Within rev-vdW-DF2, the band of the bend of SiH bonded to Ge and two Si (2 modes per cell) at the reacting site after the step H* + H* → H2(g) (at two bonded surface atoms (Si-H and Ge-H)) on H-terminated Si(110) (supercell cross-section 1.3 nm²) (remark: not checked against measurements; the product may have lower forms) is found to have an IR intensity per cell with the field normal to the surface of 1.4 km/mol.
The band of the O-H stretch of hydrogen-bonded OH bonded to Hf and Si (one mode per cell) at the reacting site before the step O-HfCl3* + N2H4 → O-HfCl2(NHNH2)* + HCl (earlier: HfCl4 binds at O-H and loses Cl as HCl) on α-cristobalite SiO2(101) with 4.9 single silanols per nm² (1.6 nm² cell) was studied in DFT-PBEsol (remark: not checked against measurements; rough, from few k-points), where its per-cell infrared absorption intensity summed over x and y in the surface plane equals 870 km/mol.